First-principles data

Cl$_6$GdTm in C2, No. 5 was studied in r2SCAN+rVV10, where its μ_Gd (excl. Tm 4f moments) equals 6.95 Bohr magnetons.